Computed values

ordered Ba<sub>0.5</sub>Ca<sub>0.5</sub>TiO<sub>3</sub> (No. 225), +1.5% (111) biaxial strain | r2SCAN (remark: doubtful: the result may have an error that comes from the set-up or the analysis) | mean electron mass: 0.63 electron masses
RhRu<sub>5</sub> (No. 25) | LDA | density of states within about 0.4 eV of the Fermi level: 0.910 states/eV per atom
rock-salt SnSb (Fm-3m), -2% uniaxial strain along [111] | PBE (remark: doubtful) | mean transverse strain: 0.816 %
CdMnTe<sub>2</sub> (No. 8), [100] axis strained uniaxially by +3% | PBEsol | largest spin moment on one atom: 4.025 μB | energy relative to the unstrained cell: 3.068 meV/atom | uniaxial stress, positive in tension: 1.100 GPa